Within GGA-PBEsol, Ca6AuMg (C2/m, monoclinic) is found to have a volume of 32.6 Å³/atom.